Simulation summary

Crystal & Symmetry & System & Theory & Result \\
\hline
monoclinic pentacopper silicide (Cu₅Si) & C2/m & - & vdW-DF2 & electronic DOS in a window of about ±0.2 eV centered on the Fermi energy 0.306 states/eV per atom \\
cubic Zr₂Pt₆B & Fm3̄m & - & PBEsol & electronic DOS in a window of about ±0.2 eV centered on the Fermi energy 1.117 states/eV per atom \\
tetragonal Nb₂MnIn & P4/mmm & - & PBEsol & electronic DOS in a window of about ±0.2 eV centered on the Fermi energy 0.746 states/eV per atom; Fermi velocity averaged over the Fermi surface 3.464 10⁵ m/s \\
monoclinic Zr₄Pt₂NiPd & Pm & (001) plane strained biaxially by +0.8% & HSE06 & electronic DOS in a window of about ±0.2 eV centered on the Fermi energy 0.495 states/eV per atom; strain energy 1.115 meV atom⁻¹; direction-averaged in-plane stress σ_ip (positive for tension) 1.243 GPa \\
rhombohedral TiIn₂AlO₆ & R3 & - & AM05 & electronic DOS in a window of about ±0.2 eV centered on the Fermi energy 0.495 states/eV per atom; spin polarisation near the Fermi level 90.93 %; maximum local spin moment 0.672 μ_B \\
cubic BaSrTiRuO₆ & F4̄3m & +3% strain applied along the [111] axis & MS-PBEl & electronic DOS in a window of about ±0.2 eV centered on the Fermi energy 0.224 states/eV per atom; spin polarisation near the Fermi level -99.86 %; maximum local spin moment 1.388 μ_B \\
tetragonal ZrV₂N & P4/nmm & - & HSE06 & electronic DOS in a window of about ±0.2 eV centered on the Fermi energy 0.681 states/eV per atom \\
Mn2Fe5Ni & P4mm & - & MGGAC & electronic DOS in a window of about ±0.2 eV centered on the Fermi energy 0.703 states/eV per atom; spin polarisation near the Fermi level -16.81 %; maximum local spin moment 3.329 μ_B \\